Computed values

[LDA] N₃Ta₂Ti (P6̄m2): ΔEf = -1.7 eV per atom